DFT results

Q: What does r2SCAN+rVV10 give for tetragonal AgIn2AsS2 in I-4m2, tetragonal (remark: may be too low, without LO-TO splitting)?
A: The highest phonon frequency is 312 cm-1.

Task: estimate the r2SCAN+rVV10 result for rhombohedral LaMg3As3 in R-3, rhombohedral.
Answer: highest phonon frequency 325 cm-1, highest longitudinal phonon frequency at gamma 315 cm-1, mean phonon frequency 179 cm-1, Debye temperature of the mean phonon frequency 344 K, widest phonon gap 9 cm-1 and zero point energy 33.4 meV/atom

Task: estimate the r2SCAN result for rhombohedral CaGa2As2 in R-3m, rhombohedral (remark: may be too low, without LO-TO splitting).
Answer: highest phonon frequency 282 cm-1

Task: estimate the r2SCAN result for tetragonal AgAlSiO4 in I-4, tetragonal.
Answer: highest phonon frequency 1069 cm-1, highest longitudinal phonon frequency at gamma 1069 cm-1, mean phonon frequency 453 cm-1, Debye temperature of the mean phonon frequency 868 K, widest phonon gap 238 cm-1 and zero point energy 84.2 meV/atom

Q: What does r2SCAN+rVV10 give for YAuTe2 in R3m?
A: The highest phonon frequency is 192 cm-1, the highest longitudinal phonon frequency at gamma is 179 cm-1, the mean phonon frequency is 102 cm-1, the Debye temperature of the mean phonon frequency is 195 K, the widest phonon gap is 17 cm-1 and the zero point energy is 18.9 meV/atom.

Q: What does r2SCAN give for hexagonal BaFe2Al9 in P6/mmm, hexagonal?
A: The highest phonon frequency is 463 cm-1, the mean phonon frequency is 233 cm-1, the Debye temperature of the mean phonon frequency is 446 K, the widest phonon gap is 79 cm-1, the zero point energy is 43.3 meV/atom and the isochoric specific heat at 298 K is 0.542 J/(g K).

Task: estimate the r2SCAN result for tetragonal Ba4CaF10 in I4/m, tetragonal.
Answer: highest phonon frequency 365 cm-1, highest longitudinal phonon frequency at gamma 365 cm-1, mean phonon frequency 192 cm-1, Debye temperature of the mean phonon frequency 368 K, widest phonon gap 21 cm-1 and zero point energy 35.7 meV/atom

Task: estimate the r2SCAN result for MoPt in Pmma.
Answer: highest phonon frequency 251 cm-1, mean phonon frequency 164 cm-1, Debye temperature of the mean phonon frequency 314 K, widest phonon gap 0 cm-1, zero point energy 30.5 meV/atom and isochoric specific heat at 298 K 0.162 J/(g K)